barium thiocyanate in C2/c, No. 15 by DD-r2SCANH with spin-orbit coupling -> computed band gap Eg 5.9 eV
K2TiSe3 in C2/c, No. 15 by r2SCAN+rVV10 -> volume per atom 29 Å³/atom
Bi2ZnPdO6 in R3, No. 146 by r2SCAN -> calculated density 9.00 g/cm3, E_coh per atom 3.82 eV per atom
GaBr2O4(ClO2) in P21/m, No. 11 by r2SCAN -> volume per atom 19 Å³/atom
CaZnAsH in P4/nmm, No. 129 by r2SCAN -> E_form -0.7 eV per atom
Cu4CdSeI4 in I-4m2, No. 119 by r2SCAN -> conduction-band effective mass 0.22 m_e
CaPaP2 in R-3m by r2SCAN -> vF (rms) 1.80 10⁵ m/s
Li5CuAs2 in Pmmn, No. 59 by r2SCAN+rVV10 -> calculated density 3.40 g/cm3, E_coh per atom 2.98 eV per atom, DOS(EF) 0.009 per eV per atom